Computed values

Crystal & Symmetry & System & Theory & Remark & Result \\
\hline
ordered Mg0.75Zn0.25O & P-6m2 & -0.75% (0001) biaxial strain & DFT-HSE06 & - & theoretical min. direct gap 4.407 eV \\
Sr4PbTeSe4 & I4/m & - & DFT-HSE06 & - & theoretical energy gap 2.32 eV \\
Mo2WRu3Ni6 & C2/m & - & PET-OMat-S (machine-learned potential) & without LO-TO splitting & highest optical phonon frequency at Γ 247 cm⁻¹ \\
LiTlI2 & Cmcm & - & DFT-PBEsol & - & theoretical energy gap 2.70 eV \\
SrHgSi & P63/mmc & - & DFT-r2SCAN & without LO-TO splitting & highest optical phonon frequency at Γ 260 cm⁻¹ \\
Li2BeSi & F-43m & - & DFT-PBEsol & - & softest optical mode frequency at q = 0 (negative if unstable) 340.1 cm⁻¹; extraordinary minus ordinary refractive index 0.000 \\
B6P2AsSb3 & P3m1 & -1.6% (10-10) biaxial strain & DFT-HSE06 & - & theoretical min. direct gap 1.022 eV; strain energy Es 8.553 meV atom⁻¹; half-trace of the in-plane stress tensor (compression negative) -5.924 GPa \\
AuInGa2 & P4/mmm & - & DFT-r2SCAN & - & theoretical energy gap 0.00 eV \\